Formula  Space group  Theory  Computed widest gap near the Fermi level [eV]  Computed gap between filled and empty levels [eV]
MgZnAl₄O₈  F4̄3m  DFT-LDA  4.448  4.448